First-principles data

CuTa2O6 [P21/c] by r²SCAN => formation enthalpy -2.56 eV/atom
Ti3Nb2CN4 [P-3m1] by r²SCAN => shear modulus 194 GPa, E 481 GPa